First-principles data

[HSE06 (partly with r2SCAN force constants) + T-matrix and Boltzmann transport] B1 MgO, P on the Mg site, charge state +1, free-carrier scattering neglected, defect concentration 1 × 10²⁰ cm⁻³, T = 300 K, RTA (remark: the same calculation in r2SCAN missed its lab check on dopants that give free carriers; the defect's scattering is probably a little low): frequency below which phonons carry 50% of the heat = 5.0 THz, phonon mean free path (MFP) at which cumulative κ reaches 50% of the total = 33 nm
[HSE06 (partly with r2SCAN force constants) + T-matrix and Boltzmann transport] 4H-SiC, Sn on the C site, 4H structure, h site of the C sublattice, 1e20 uncharged defects per cm³, single-mode RTA at 300 K (remark: the same calculation in r2SCAN missed its lab check; from a small supercell, whose images affect the defect strongly): frequency below which phonons carry 50% of the heat = 2.6 THz, phonon mean free path (MFP) at which cumulative κ reaches 50% of the total = 800 nm
[HSE06 (partly with r2SCAN force constants) + T-matrix and Boltzmann transport] cubic diamond (C), Fe in an interstitial position, 1 × 10²⁰ cm⁻³ defects in the -1 charge state, 1 unpaired electron each, at 300 K in the relaxation time approximation, excluding scattering by free carriers (remark: the same calculation in r2SCAN missed its lab check on dopants that give free carriers; leaves out scattering by the defect's spin or reorientation; rough, as its spin state depends on the k-points): frequency below which phonons carry 50% of the heat = 7.4 THz, phonon mean free path (MFP) at which cumulative κ reaches 50% of the total = 150 nm